Calculations on Si_ad on Si-terminated C49-TiSi$_2$(021) (ideal cut) with GGA-PBEsol (remark: not checked against measurements; another, rearranged cut of this plane is lower; this ideal face wouldn't be stable in equilibrium) yield an effective energy of formation at 300 °C with respect to the bulk stoichiometric crystal of 0.02 eV.
Calculations on the gas-phase reaction SiHMe3 → SiMe2 + CH4 with transition-state theory on ωB97M-V//PBE0-D3(BJ) (remark: not checked against measurements) yield a base-10 logarithm of the high-pressure limiting rate constant (in s⁻¹) at 200 °C of -21.5, a base-10 logarithm of the high-pressure limiting rate constant (in s⁻¹) at 300 °C of -15.3 and a base-10 logarithm of the high-pressure limiting rate constant (in s⁻¹) at 400 °C of -11.0.